Compound	Functional	Distance to the closest Ta atom at the transition state for the easiest surface hop [angstrom]	hTS of the easiest hop (zero at the clean surface's outermost atom) [angstrom]	q_Bader at the saddle point of the easiest hop [e]	abs(μ_spin) on the adatom (Hirshfeld, easiest-hop saddle) [Bohr magnetons]
a single Au adatom on Ta(100)	r²SCAN+rVV10	2.67	2.22	-0.75	0.00